Calculated properties

1. GeC (space group No. 166): PET-OMat-S (machine-learned potential) lowest zone-center optical phonon frequency (negative if imaginary) 127.7 1/cm
2. AgBiO2 (space group P63/mmc): PBEsol lowest zone-center optical phonon frequency (negative if imaginary) 10.75 1/cm, orientationally averaged electronic relative permittivity ε<sub>r</sub>,∞ 6.652, n<sub>avg</sub> (long-wavelength limit, mean over directions) 2.579
3. MgBr<sub>2</sub>, freestanding sheet: AM05 lowest zone-center optical phonon frequency (negative if imaginary) 91.02 1/cm
4. ordered Sn<sub>0.75</sub>Si<sub>0.25</sub>C (space group No. 215): LDA lowest zone-center optical phonon frequency (negative if imaginary) 142.3 1/cm, orientationally averaged electronic relative permittivity ε<sub>r</sub>,∞ 8.998, n<sub>avg</sub> (long-wavelength limit, mean over directions) 3.000, birefringence n<sub>∥</sub> − n<sub>⊥</sub> relative to the optic axis 0.000
5. ordered Mg<sub>0.25</sub>Zn<sub>0.5</sub>Hg<sub>0.25</sub>Se (space group No. 25), (001) in-plane biaxial strain of +0.5%: MACE-MPA-0 (machine-learned potential) lowest zone-center optical phonon frequency (negative if imaginary) 30.38 1/cm
6. RbBiF6 (space group R-3): PBEsol lowest zone-center optical phonon frequency (negative if imaginary) 57.53 1/cm, orientationally averaged electronic relative permittivity ε<sub>r</sub>,∞ 2.269, n<sub>avg</sub> (long-wavelength limit, mean over directions) 1.506, birefringence n<sub>∥</sub> − n<sub>⊥</sub> relative to the optic axis 0.018
7. ordered Si<sub>0.5</sub>Ge<sub>0.25</sub>Sn<sub>0.25</sub> (space group No. 115): GFN1-xTB (tight binding) lowest zone-center optical phonon frequency (negative if imaginary) 40.32 1/cm
8. CdHgSe2 (space group P-4m2): PBEsol lowest zone-center optical phonon frequency (negative if imaginary) 25.74 1/cm
9. SnHgCO (space group No. 160), +3.6% shear deformation between [1-100] and [0001]: MACE-MPA-0 (machine-learned potential) lowest zone-center optical phonon frequency (negative if imaginary) 36.20 1/cm
10. CSiO<sub>4</sub> (space group No. 216): PBE lowest zone-center optical phonon frequency (negative if imaginary) -218.0 1/cm
11. NiSi<sub>2</sub> (space group No. 225): MACE-MPA-0 (machine-learned potential) lowest zone-center optical phonon frequency (negative if imaginary) 262.4 1/cm
12. SnZrBa<sub>2</sub>O<sub>6</sub> (space group No. 225): r2SCAN (remark: doubtful: two programs disagree under PBEsol) lowest zone-center optical phonon frequency (negative if imaginary) 82.32 1/cm
13. GaYN<sub>2</sub> (space group No. 156), (0001) in-plane biaxial strain of +2.4%: PBEsol lowest zone-center optical phonon frequency (negative if imaginary) 128.1 1/cm
14. Tl<sub>2</sub>TeCl<sub>6</sub> (space group No. 225), uniaxially strained by +1% along [001]: PET-MAD-S 1.6 (machine-learned potential) lowest zone-center optical phonon frequency (negative if imaginary) -43.79 1/cm
15. GaSe (space group P-6m2): CHGNet 0.3.0+D3(BJ) (machine-learned potential) lowest zone-center optical phonon frequency (negative if imaginary) 16.88 1/cm
16. FeYO<sub>3</sub> (space group No. 221): PET-OMat-S (machine-learned potential) lowest zone-center optical phonon frequency (negative if imaginary) -179.9 1/cm